Computed values

We ran DFT (r2SCAN) on Ni4Si [I4/m] and found that its spin polarisation of the current, negative for the minority spin is 0.00 %, its lowest plasma frequency of any direction is 4.14 eV, its highest plasma frequency of any direction is 4.65 eV, its resistivity times mean free path is 8.2 10⁻¹⁶ Ω m², its resistivity times mean free path, along the best axis is 7.8 10⁻¹⁶ Ω m² and its resistivity times mean free path, along the worst axis is 8.8 10⁻¹⁶ Ω m². We ran r2SCAN+rVV10 on Ca2GaSbO6 [R-3] and found that its formation energy is -2.54 eV per atom. We ran DFT (r2SCAN) on Mg4ZrN4 [P2/c] and found that its volume is 13.0 Å³ per atom. When Bi4HgW3O16 [Cc] is calculated with DFT (r2SCAN), the magnetic moment is 0.00 μB per atom. We ran r2SCAN+U on Ruddlesden-Popper Sr3Fe2O6 [I4/mmm] and found that its magnetic moment is 0.00 μB per atom. When TiNiB2(150) [Cmcm] (spin-paired calculation) is calculated with DFT (r2SCAN), the work function is 4.55 eV. We ran r2SCAN+rVV10 on BiHfS3Cl [Pnma] and found that its volume is 26.0 Å³ per atom. We ran r2SCAN+U on La2AlVO6 [C2/m] and found that its volume is 11.5 Å³ per atom. We ran DFT (r2SCAN) on MgHfIr2(210) [Fm-3m] and found that its work function is 3.90 eV. We ran DFT (r2SCAN) on Sm3Er2Pt2Pb(103) [I-42m] and found that its surface energy is 1.06 J/m². We ran the study of adsorption in BEEF-vdW (on RPBE's structures) on Ti2CrB6(11-21) [P6/mmm] (slab: large) and found that its spread of the adsorption energy of Cl over BEEF-vdW's ensemble is 0.15 eV, its spread of the adsorption energy of OH over BEEF-vdW's ensemble is 0.25 eV and its spread of the adsorption energy of Cl less that of OH over BEEF-vdW's ensemble is 0.13 eV. When Al2Si34C35O [Amm2] is calculated with DFT (r2SCAN), the theoretical band gap is 1.55 eV.